Task: estimate the r2SCAN+rVV10 result for SiH2(NMe2)2 adsorbed on bare α-Al2O3(0001) (coverage 0.73 per nm², intact) (remark: not checked against measurements; partly dissociated, with a bond stretched by over 18%; a bond of the surface opens).
Answer: adsorption energy (negative if bound) -3.21 eV

Task: estimate the HSE06-D3//r2SCAN+rVV10 result for (2,4-dimethylpentadienyl)(ethylcyclopentadienyl)ruthenium adsorbed on Si(100)-(2×1), with one OH and one H on each dimer, and every OH on the same side of the row (coverage 0.85 per nm², intact) (remark: not checked against measurements).
Answer: adsorption energy (negative if bound) -0.97 eV

Task: estimate the rev-vdW-DF2 result for Al(C2H5)2Cl adsorbed on the Al-terminated RuAl(100) surface (remark: this method missed its lab check).
Answer: adsorption energy E_ads (negative = bound) -1.95 eV and formation energy ΔEf with respect to solid aluminum and gaseous CH4, HCl and H2 -0.22 eV

Task: estimate the RPBE-D3//r2SCAN+rVV10 result for acetic acid adsorbed on fluorinated anatase TiO2(101), with 5.2 terminal F and 5.2 bridging F per nm² (coverage 0.86 per nm², intact) (remark: not checked against measurements).
Answer: adsorption energy (negative if bound) -0.29 eV

Q: What does vdW-DF2 give for SiH3Cl adsorbed on the clean Si-Co-Si-terminated CoSi2(111) surface (coverage 0.91 per nm², intact) (remark: not checked against measurements; at best metastable, as a reacted form is lower in r2SCAN+rVV10)?
A: The adsorption energy (negative if bound) is -0.27 eV.

Task: estimate the r2SCAN+rVV10 result for AlMe2Cl adsorbed on amorphous SiO2 with 4.1 Si-CH3 per nm² (coverage 0.69 per nm², intact) (remark: not checked against measurements; one small patch, and a learned potential made the glass; counts from the monomer, though the vapour can be largely dimers).
Answer: adsorption energy (negative if bound) -0.99 eV

Q: What does RPBE-D3//r2SCAN+rVV10 give for SiH3(NEt2) adsorbed on β-Si3N4(0001) with 6.0 NH2 and 6.0 NH per nm² (coverage 0.67 per nm², intact) (remark: not checked against measurements)?
A: The adsorption energy (negative if bound) is -0.54 eV.

Q: What does rev-vdW-DF2//r2SCAN+rVV10 give for Br2 adsorbed on bare Ge(100), with buckled dimers (p(2×2)) (coverage 0.78 per nm², intact) (remark: the same calculation in r2SCAN+rVV10 missed its lab check; the gap nearly closes, so it's sensitive to the cell and method; at best metastable, as a reacted form is lower in r2SCAN+rVV10)?
A: The adsorption energy (negative if bound) is -0.93 eV.

Q: What does vdW-DF2 give for W(NtBu)2(NMe2)2 adsorbed on Ru(0001), with a full layer of H in fcc hollows (coverage 0.63 per nm², intact) (remark: not checked against measurements)?
A: The adsorption energy (negative if bound) is -0.84 eV.

Q: What does r2SCAN+rVV10//rev-vdW-DF2 give for cyclo[CH2CH2CH2CH2CH2CH2](ads) on Rh(211) (remark: the same calculation in rev-vdW-DF2 missed its lab check; the slab's lower magnetic state isn't used)?
A: The adsorption energy E_ads (negative = bound) is -0.99 eV and the formation energy relative to CH4(g) and H2(g) is 3.36 eV.

Task: estimate the optB88-vdW//rev-vdW-DF2 result for CH3CH2CH3_ads on molybdenum (321) (remark: the same calculation in rev-vdW-DF2 missed its lab check).
Answer: adsorption energy E_ads (negative = bound) -0.54 eV and formation energy relative to CH4(g) and H2(g) 0.79 eV

Task: estimate the r2SCAN+rVV10//rev-vdW-DF2 result for CH3C(CH3)O adsorbed on C49 TiSi2(021) with Si termination (a < c < b setting) (remark: the same calculation in rev-vdW-DF2 missed its lab check; the surface itself rearranges).
Answer: adsorption energy E_ads (negative = bound) -1.57 eV and energy of formation from CH4(g), H2O(g) and H2(g) 1.66 eV